| formula | symmetry | case | functional | remark | net spin on the atom (in its Voronoi cell) [electrons] |
|---|---|---|---|---|---|
| diamond cubic Si | #227 | Ga-Zn pair (Ga_Si–Zn_Si), charge 0, spin 1/2, about Cs symmetry, nucleus: Si with 4 Si at 2.35 to 2.36 Å, 3.8 Å from the atom with the most spin, mean of 2 alike | r2SCAN on HSE06 geometries | probably depends on the cell's size | 0.023 |
| α-quartz SiO2 | P3221 | Pt on Si's site, charge +1, spin 1/2, about C2 symmetry, nucleus: Si with 4 O at 1.60 to 1.62 Å, 5.63 Å from the atom with the most spin, mean of 2 alike | r2SCAN on HSE06 geometries | the ground state is unsure | 0.000 |
| beta-SiC | - | interstitial N atom, 3C polytype, charge +2, spin 1/2, about C2v symmetry, nucleus: Si with 4 C at 1.86 to 1.89 Å, 4.38 Å from the atom with the most spin, mean of 4 alike | PBEsol on HSE06 geometries | - | 0.006 |
| monoclinic HfO2 | - | C-F pair (C_O–F_O), charge +2, spin 1/2, on the O site with 3 Hf at a mean 2.08 Å and the O site with 3 Hf at a mean 2.08 Å, about C1 symmetry, nucleus: Hf with 5 O at 2.09 to 2.16 Å, 1 C at 2.20 Å and 1 F at 2.25 Å, 2.2 Å from the atom with the most spin | DD-PBE0 on HSE06 geometries | - | 0.030 |
| β-Si3N4 | - | Mg-on-Si substitution, charge -1, spin 1/2, about Cs symmetry, nucleus: Si with 4 N at 1.73 Å, 4.17 Å from the atom with the most spin, mean of 2 alike | hybrid DFT (HSE06) | - | 0.000 |